r2SCAN, with independent particles predicts that Ti<sub>3</sub>CBi (Pm-3m) has an imaginary part of the film's refractive index at 193 nm of 2.29, a real part of the film's complex refractive index at 193 nm of 1.30 and a film thickness required to reach an optical density of 3 at 193 nm of 48 nm.

r2SCAN+U with the gap of HSE06, with independent particles predicts that tetragonal CuCr<sub>2</sub>O<sub>4</sub> (I4<sub>1</sub>/amd) has an imaginary part of the film's refractive index at 193 nm of 0.53 and a real part of the film's complex refractive index at 193 nm of 2.47.

r2SCAN with the gap of HSE06, with independent particles gives Ba6Ni5O15 (R32) an imaginary part of the film's refractive index at 193 nm of 1.11, a real part of the film's complex refractive index at 193 nm of 2.10 and a film thickness required to reach an optical density of 3 at 193 nm of 95 nm.

r2SCAN, with independent particles gives Ca<sub>3</sub>La<sub>2</sub>Sb<sub>3</sub>O<sub>14</sub> (C2/m) an imaginary part of the film's refractive index at 193 nm of 0.48, a real part of the film's complex refractive index at 193 nm of 2.33 and a film thickness required to reach an optical density of 3 at 193 nm of 216 nm.

r2SCAN, with independent particles predicts that A-site-ordered perovskite LaCu<sub>3</sub>Ru<sub>4</sub>O<sub>12</sub> has an imaginary part of the film's refractive index at 193 nm of 1.03 and a real part of the film's complex refractive index at 193 nm of 2.07.

r2SCAN+rVV10, with independent particles gives PtSbTe (P2<sub>1</sub>3) an imaginary part of the film's refractive index at 193 nm of 2.13 and a real part of the film's complex refractive index at 193 nm of 1.37.

r2SCAN with the gap of HSE06, with independent particles gives Sr2InOsO6 (P21/c) an imaginary part of the film's refractive index at 193 nm of 0.55 and a real part of the film's complex refractive index at 193 nm of 2.26.

r2SCAN with the gap of HSE06, with independent particles predicts that CuV2O6 (P-1) has an imaginary part of the film's refractive index at 193 nm of 1.20 and a real part of the film's complex refractive index at 193 nm of 2.32.